Zr2AuGa [Pmmm] was studied in PBEsol, where its mean atomic volume equals 18.6 A^3/atom.
Within HISS, HfS2Br2 [P-1] is found to have a calculated bandgap energy of 2.97 eV.